Simulation summary

## LiZn5Sn5VN12 in Pc
r²SCAN results
crystallographic density Dx: 6.06 g cm⁻³
E_hull (compound itself excluded from the hull): 16 meV per atom
cohesive energy of the solid: 3.85 eV per atom

## Li2CaMgP2 in P3m1
SCAN results
crystallographic density Dx: 2.17 g cm⁻³

## SiTeSe in P2_1/c
optB86b-vdW results
crystallographic density Dx: 4.30 g cm⁻³
E_hull (compound itself excluded from the hull): 22 meV per atom

## sodium trifluorostannate in Pnma
r²SCAN results
crystallographic density Dx: 4.25 g cm⁻³
E_hull (compound itself excluded from the hull): 59 meV per atom
cohesive energy of the solid: 4.00 eV per atom

## Lu4C3 in I-43d
r2SCAN+rVV10 results
crystallographic density Dx: 11.22 g cm⁻³
E_hull (compound itself excluded from the hull): -17 meV per atom
cohesive energy of the solid: 6.43 eV per atom

## Si8BC8P in P3m1
r2SCAN+rVV10 results
crystallographic density Dx: 3.19 g cm⁻³
E_hull (compound itself excluded from the hull): 35 meV per atom
cohesive energy of the solid: 6.42 eV per atom
N(EF): 0.01 per eV per atom

## Mg5SiAs2 in R-3m
r²SCAN results
crystallographic density Dx: 2.93 g cm⁻³
E_hull (compound itself excluded from the hull): 31 meV per atom
cohesive energy of the solid: 2.91 eV per atom

## TlCuTeS3 in P2_13
r2SCAN+rVV10 results
crystallographic density Dx: 4.79 g cm⁻³
E_hull (compound itself excluded from the hull): 82 meV per atom
cohesive energy of the solid: 3.20 eV per atom

## K2GaAlO4 in Pbca
r²SCAN results
crystallographic density Dx: 3.37 g cm⁻³
E_hull (compound itself excluded from the hull): 3 meV per atom
cohesive energy of the solid: 4.86 eV per atom

## Hf2SnO2 in I4/mmm
r²SCAN results
crystallographic density Dx: 10.87 g cm⁻³
E_hull (compound itself excluded from the hull): 151 meV per atom
cohesive energy of the solid: 6.62 eV per atom
N(EF): 0.35 per eV per atom

## half-Heusler NaMgP in F-43m
r²SCAN results
crystallographic density Dx: 2.05 g cm⁻³
E_hull (compound itself excluded from the hull): 98 meV per atom
cohesive energy of the solid: 2.73 eV per atom

## PaTcGe in P4/nmm
r²SCAN results
crystallographic density Dx: 11.03 g cm⁻³
E_hull (compound itself excluded from the hull): 125 meV per atom
cohesive energy of the solid: 5.96 eV per atom
N(EF): 0.98 per eV per atom